Simulation summary

Crystal  Symmetry  Functional  Remark  ΔE_mix vs. I-42d CuAlS2 and I-42d AuAlS2 [meV per atom]
CuAuAl2S4  No. 82  MACE-MPA-0+D3(BJ) (machine-learned potential)  doubtful: the cell and its end members may not have kept one structure  6.140